Task: estimate the PBE0-D3(BJ) on r2SCAN+rVV10 geometries result for the reaction Si-Si + HCl → Si-Cl + H-Si of one molecule with one Si-Si bond in amorphous SiO_x network with stoichiometry x = 1.75 (represented by Si40O70) (for cleavage of one 2.35 Å bond chosen for its low TS energy, with attack on Si bound to 3 O and 1 Si, the leaving-group Si joined to 3 O and 1 Si at 102°, 103° and 132° to the cleaved bond) (remark: not checked against measurements; the glass is a bond-switching model).
Answer: reactant complex energy with respect to the isolated molecule and the empty glass -0.34 eV

Task: estimate the rev-vdW-DF2 on r2SCAN+rVV10 geometries result for the reaction Si-O + H2 → Si-H + H-O of one molecule with one Si-O bond in densified amorphous SiO2 (at one 1.65 Å bond picked for a low product, with the attacked Si bonded to 4 O, and the leaving O to 2 Si at an angle of 124° to the bond) (remark: not checked against measurements; the glass is a bond-switching model).
Answer: reactant complex energy with respect to the isolated molecule and the empty glass 0.24 eV